Calculated properties

We ran PBEsol on GdNbO4 (C2/c) (+2% uniaxial strain along [010], other dimensions held) (remark: doubtful) and found that its m_e* is 3.70 m₀.
We ran r2SCAN on AgHF2 (P63/mmc, hexagonal) (+2.4% biaxial strain in the (0001) plane) and found that its m_e* is 0.57 m₀.
When C5H5NTe3 (P-1, triclinic) is calculated with rVV10 (remark: doubtful: the gap is so narrow that the bands may be inverted), the m_e* is 1.08 m₀.
When Lu2ScAlO6 (C2/m) (-1.5% uniaxial strain along [010]) is calculated with r2SCAN+D3(BJ)-ATM, the m_e* is 0.64 m₀.
When C6H8N2O2 (P21/c) is calculated with optB88-vdW (remark: doubtful: the cell may not be fully relaxed), the m_e* is 2.70 m₀.
We ran WC on YGa2ScN4 (Pmm2, orthorhombic) and found that its m_e* is 0.25 m₀.
When Tl2NaKCl8 (I-4, tetragonal) (-3% uniaxial strain along [100]) is calculated with PBEsol+D3(BJ), the m_e* is 0.53 m₀.
When CAuClSe (Cmcm, orthorhombic) (-1.5% biaxial strain in the (010) plane) is calculated with r2SCAN+D3(BJ) (remark: doubtful), the m_e* is 0.95 m₀.
When C13H11Br2N2Sb (Cm, monoclinic) (-1% biaxial strain in the (001) plane) is calculated with LDA (remark: doubtful: the cell may not be fully relaxed), the m_e* is 3.56 m₀.
We ran r2SCAN on Al3Sc2BN6 (R3, rhombohedral) (+3% biaxial strain in the (0001) plane) and found that its m_e* is 1.19 m₀.
When Y6O6TeS2 (P-31m, trigonal) is calculated with PBEsol+SOC, the m_e* is 0.53 m₀.
We ran optB88-vdW on AlKSiO4 (I-4, tetragonal) and found that its m_e* is 0.50 m₀.